{"compound": "orthorhombic Pb1 S3 V1", "space_group": "Cmc2_1", "system": "ferromagnetic (100) planes stacked antiferromagnetically", "method": "LDA", "net moment [μB per atom]": 0.00}
{"compound": "tetragonal Cs1 Mn1 O4 Rb2", "space_group": "I-4", "method": "r2SCAN", "net moment [μB per atom]": 0.25}
{"compound": "cubic Al1 Fe3", "space_group": "Fm-3m", "method": "PBEsol+SOC", "net moment [μB per atom]": 1.45, "measured": "saturation moment per atom = 1.3 μB"}
{"compound": "monoclinic Au1 Co2 In3 Ni4", "space_group": "Pm", "method": "r2SCAN", "net moment [μB per atom]": 0.48}
{"compound": "WFe3", "space_group": "P4/mmm", "method": "r2SCAN", "net moment [μB per atom]": 1.68}
{"compound": "MgLa2CrO6", "space_group": "R-3", "method": "SCAN", "net moment [μB per atom]": 0.20}
{"compound": "SrTiNiAs2", "space_group": "C2", "method": "BEEF-vdW", "net moment [μB per atom]": 0.03}
{"compound": "tetragonal Ca1 Cr1 O2", "space_group": "P4/mmm", "method": "PBEsol", "remark": "not the ground state", "net moment [μB per atom]": 0.68}